Simulation summary

InGaZnO₄ (amorphous, low density, 5.24 g/cm³), In atom (neighbours O at 2.02, 2.16, 2.20 and 2.38 Å; nearest metal In at 3.11 Å; 2.03 Å from the defect) with the most spin in its sphere at an O vacancy (charge +1; the missing O was bonded to 3 In and 1 Zn; nearest metals In at 1.6 Å, In at 2.0 Å, In at 2.8 Å, Zn at 2.8 Å and Zn at 3.3 Å) / HSE06 on r²SCAN geometries (remark: a learned potential made the glass; this form is never the stable one in HSE06) / net s spin on the atom (in its PAW sphere): 0.073 electrons / net p spin on the atom (in its PAW sphere): 0.061 electrons / net d spin on the atom (in its PAW sphere): 0.009 electrons
clean NiSi(010) surface (indexed in Pnma with b as the shortest axis), Mo atom (in Cl3MoO; bonded to O and 3 Cl, and to Si of the surface) of reacted MoOCl4 (split into Cl3MoO (on Ni and Si) and Cl (on Si)), coverage 0.89 per nm² / PBEsol ΔSCF on r²SCAN+rVV10 geometries (remark: its lab check passed, but had no case like this; the thin slab distorts; the surface is metastable, as it has a lower form; its calibration, in a metal, may not carry over; other products may be lower; less sure for a transition metal in a compound) / core-level Mo 3d5/2 binding energy (from the Fermi level, calibrated to one measured line): 228.47 eV
dissociative ionization of gaseous CoOF₂ into CoF₂ + O⁺ + 2 e⁻ by electron impact / PBE0-D3(BJ)//ωB97X-D3(BJ) (remark: not checked against measurements) / thermochemical threshold energy at 0 K: 15.51 eV
bare (110) face of tungsten, reaction Ru(cymene)(chd) → RuC16H20* + H* + H* (in which further bonds part too; Ru(cymene)(chd) = (1,3-cyclohexadiene)(p-cymene)ruthenium), 1.13 nm² cell, gas at 10 Pa / transition-state theory on r²SCAN+rVV10 (remark: this method missed its lab check on sticking probabilities; from a constrained structure, not a true saddle; with estimated vibrations) / log10 of the reaction probability per collision (250 °C): 0.0
gas-phase dissociative ionization e⁻ + Mo(iPrCp)2H → Mo(iPrCp)H + iPrCp⁺ (rearranged) + 2 e⁻ / r²SCAN-D4//ωB97X-D3(BJ) (remark: not checked against measurements; a ground state's spin is unsure) / thermochemical threshold energy at 0 K: 11.85 eV
gas-phase dissociative ionization e⁻ + InMe(NEt2) → In(NEt2)⁺ + CH3 + 2 e⁻ / B2GP-PLYP-D3(BJ)//ωB97X-D3(BJ) (remark: not checked against measurements) / thermochemical threshold energy at 0 K: 7.40 eV
monoclinic-phase (001) HfO₂ on top of a-SiO₂, added Hf atom (bonded to 5 O at 1.91 to 2.16 Å; 1.4 Å into the amorphous SiO2 from the interface) at interstitial Hf (charge +4; 1.4 Å into the amorphous SiO2 from the interface) in a stack / HSE06 (remark: one small model of the interface; includes a wider rearrangement of the stack; atoms move off their sites) / intrinsic-atomic-orbital (IAO) charge of Hf (ground state): 1.69 e
silicon-doped tetragonal-phase Hf₀.₅Zr₀.₅O₂ (P42/nmc), doping level 6.25% of cation sites, stress-free, one quasi-random Hf15Zr15Si2O64 cell / r2SCAN (remark: the same calculation in r2SCAN+rVV10 missed its lab check; the tetragonal cell is distorted, and is tetragonal only on average) / energy relative to the polar Pca21 phase: -19.6 meV per formula unit
bare (111) face of copper, reaction [C3H6Cl2Si]H* + RuO4 → [C3H6Cl2Si]ORuO2(OH)* at a full inhibitor layer of trichloro(propyl)silane (bound by Si(nPr)Cl3 → SiC3H7Cl2* + Cl*; 2.0 per nm²), 1.48 nm² cell / r²SCAN+rVV10 (remark: not checked against measurements) / reaction energy (from the separated reactants to the adsorbed products): -0.82 eV
the reaction H2* → 2 H* on Rh(111) precovered with 9.9 O per nm², 1.01 nm² cell / r²SCAN+rVV10//rev-vdW-DF2 (remark: not checked against measurements; the search may have missed a lower arrangement of the layer; the slab's lower magnetic state isn't used) / reaction energy (each species adsorbed separately): -0.24 eV
an isolated pair of neutral Na and Zn atoms, lowest electronic state found, relative to the separate atoms / scalar-relativistic MP2 (remark: not checked against measurements) / interaction energy (1 Å apart): 54.21 eV / interaction energy (1.1 Å apart): 34.50 eV / interaction energy (1.2 Å apart): 22.79 eV / interaction energy (1.3 Å apart): 15.65 eV / interaction energy (1.4 Å apart): 11.11 eV / interaction energy (1.5 Å apart): 8.084 eV
NbBr₃_ads → NbBr₂_ads + Br_ads on silicon-terminated NbSi₂(10-12) / optB88-vdW//rev-vdW-DF2 (remark: the same calculation in rev-vdW-DF2 missed its lab check; the surface itself rearranges) / activation barrier from the adsorbed reactant: 0.38 eV